With AK13, we obtain for AuAgAl2O4 (P-6m2) an average high-frequency dielectric constant of 5.938, a direction-averaged n(0) of 2.437 and a Δn (ne − no) of -0.274.